When a neutral Al atom on Si's site in 2×1 reconstructed (001) surface of 3C-SiC covered with H (1.52 nm² surface cell) is calculated with HSE06-D3(BJ)//r²SCAN+rVV10 (remark: r2SCAN+rVV10 missed its lab check; a carrier lies partly on the slab's underside; its electronic state is in doubt), the segregation energy to the first (top) atomic layer from the 9th (negative = energetically favored) is -0.45 eV, the segregation energy from the ninth to the third atomic layer (between the dimer rows), negative if favourable is 0.15 eV, the segregation energy from the ninth to the third atomic layer (under a dimer row), negative if favourable is -0.11 eV and the surface segregation energy from atomic layer 9 to atomic layer 1 (top layer = 1), with the site's H displaced to the gas as ½ H2, negative if favourable is -0.56 eV.
We ran rev-vdW-DF2//r²SCAN+rVV10 on a neutral Te atom on Si's site in clean Si(001)-2x1 with its in-plane lattice constant changed by +3.0% (2.51 nm² surface cell) (remark: r2SCAN+rVV10 missed its lab check; includes a rearrangement of the surface; its electronic state is in doubt) and found that its segregation energy to the first (top) atomic layer from the 9th (negative = energetically favored) is -2.82 eV, its second-layer (first subsurface layer) segregation energy, referenced to the ninth layer, negative if favourable is -1.15 eV and its segregation energy to the 4th atomic layer from the 9th, under a dimer row (negative = energetically favored) is -1.42 eV.
When a neutral In atom on Si's site in clean Si(001)-2x1 with its in-plane lattice constant changed by −3.0% (2.22 nm² surface cell) is calculated with RPBE//r²SCAN+rVV10 (remark: r2SCAN+rVV10 missed its lab check; may include the trapping of the dopant's carrier), the segregation energy to the first (top) atomic layer from the 9th (negative = energetically favored) is -1.27 eV, the second-layer (first subsurface layer) segregation energy, referenced to the ninth layer, negative if favourable is -0.76 eV, the segregation energy from the ninth to the third atomic layer (between the dimer rows), negative if favourable is -0.59 eV, the segregation energy from the ninth to the third atomic layer (under a dimer row), negative if favourable is -0.71 eV, the segregation energy from the ninth to the fourth atomic layer (between the dimer rows), negative if favourable is -0.38 eV and the energy of the atom in the sixth layer relative to the ninth layer is -0.08 eV.
When a neutral S atom on Si's site in clean Si(001)-(2×1) (2.36 nm² surface cell) is calculated with RPBE//r²SCAN+rVV10 (remark: r2SCAN+rVV10 missed its lab check; the reference's carrier lies at the surface, so it depends on that one's depth), the segregation energy to the first (top) atomic layer from the 9th (negative = energetically favored) is -2.94 eV and the second-layer (first subsurface layer) segregation energy, referenced to the ninth layer, negative if favourable is -1.04 eV.